Computed values

A neutral vacant Y site in tetragonal YHf₂Rh₃ (space group P4/mmm) (periodic cell with 24 atoms) was studied in r2SCAN meta-GGA, where its DOS near EF (about ±0.4 eV) equals 0.595 states/eV per atom.
monoclinic Zn₃HgSe₄ (space group Cm) was studied in MACE-MPA-0 (machine-learned potential), where its formation energy from the elements equals -0.58 eV atom⁻¹.
The (11-20) surface of AuInBi (space group P63mc) (6.7 Å film) was studied in PET-OMat-S (machine-learned potential), where its E_surf equals 0.41 J m⁻².
The (001) surface of marrite (AgPbAsS₃) (10.8 Å thick film) was studied in r2SCAN meta-GGA, where its E_surf equals 0.28 J m⁻².
A film, in (001) orientation, of YFe₄Sn₆ (ca. 9 Å thick, in the ordered crystal's own setting, outermost Sn sites occupied by Ge) was studied in HSE06 hybrid DFT, where its total magnetic moment per atom equals 0.92 μB/atom.
tetragonal ZrAu₂ (space group I4/mmm) was studied in r2SCAN meta-GGA, where its DOS near EF (about ±0.4 eV) equals 0.492 states/eV per atom.
Within r2SCAN meta-GGA, the (001) surface of Ru2Ni (space group Cmcm) (6.3 Å film) is found to have a vacuum work function of 5.13 eV.
Within MACE-MPA-0+D3(BJ) (machine-learned potential), monoclinic Sr₂ZnHgO₄ (space group P2/m) is found to have a cell volume per atom of 19.8 Å3/atom.
Within rVV10, monoclinic Hf₂VS₄Se₂ (space group C2/m) is found to have a bulk modulus K of 37 GPa.
The (100) surface of tetragonal YBiV₂O₈ (space group I4̄m2) (7.2 Å thick film) was studied in DFT-LDA, where its conduction band minimum below the vacuum level equals 4.42 eV.
tetragonal CuGaBr₄ (space group I4̄) was studied in r2SCAN meta-GGA, where its formation energy from the elements equals -0.90 eV atom⁻¹.
monoclinic AgCdInS₃ (space group Cm) was studied in PET-OMat-S (machine-learned potential) (remark: without LO-TO splitting), where its highest phonon wavenumber at q = 0 (without LO–TO splitting) equals 315 cm⁻¹.